{"formula": "bare alpha-Al₂O₃ (0001)", "case": "surface Al atom (bonded to 3 O, and to P of the adsorbate; 0.2 Å above the adsorbate-free surface's top heavy atom) beside intact adsorbed PCl3, adsorbed at a surface density of 0.73 × 10¹⁴ per cm²", "xc": "r2SCAN ΔSCF on r2SCAN+rVV10 geometries", "remark": "its lab check passed, but had no case like this; its calibration, in a metal, may not carry over; at best metastable, as a reacted form is lower", "core-level Al 2p3/2 binding energy (from the vacuum level of the adsorbate-free surface, calibrated to one measured line) [eV]": 78.43}
{"formula": "hydrolytic cleavage of the tin–oxygen bond of the SnO₂ model compound SnF₃-OSn(OH)₃ by H₃O⁺ in aqueous acid", "case": "hydrolytic pathway, 1 M etchant, 3 added explicit waters", "xc": "PBE0-D3(BJ)/SMD//B3LYP-D4", "remark": "this method missed its lab check; includes the metal's uptake of water; the metal may hold too few waters; forms with a further bridge, which can be much lower, were left out", "Gibbs energy of the reactant complex relative to the separated reactants (25 °C) [kJ/mol]": -132.4, "Gibbs energy of the transition state relative to the separated reactants (Sn-O breaks and H transfer, 25 °C) [kJ/mol]": -72.7, "Gibbs energy of the product complex relative to the separated reactants (25 °C) [kJ/mol]": -110.2}
{"formula": "Zn-doped wurtzite BeO with Zn on 50% of cation sites", "case": "zero stress, single Be₂₄Zn₂₄O₄₈ SQS, homogeneous polarization switching via the nonpolar h-BN-like phase", "xc": "r2SCAN+rVV10", "volume per cation site (at the transition state) [Å³]": 18.99, "c/a ratio (at the transition state)": 1.579, "calculated band gap (at the transition state) [eV]": 2.79}
{"formula": "bare monoclinic-phase HfO₂ (001) substrate", "case": "C atom (bonded to 3 H and C; one of 3 alike) of intact adsorbed GaEt3, adsorbed at a surface density of 0.95 × 10¹⁴ per cm²", "xc": "r2SCAN ΔSCF on r2SCAN+rVV10 geometries", "remark": "not checked against measurements; the surface is metastable, as it has a lower form", "core-level C 1s binding-energy shift (relative to C bonded to 3 H and C in gaseous GaEt3) [eV]": -0.52, "initial-state part of the C 1s shift (relative to C bonded to 3 H and C in gaseous GaEt3) [eV]": 0.75, "final-state (screening) part of the C 1s shift (relative to C bonded to 3 H and C in gaseous GaEt3) [eV]": -1.27}